Simulation summary

Formula  Space group  System  Method  E_form [eV]
SrCO3  #44  V_O (q = 0) (4-fold site), 30-atom cell, from the pure elements  r²SCAN  4.78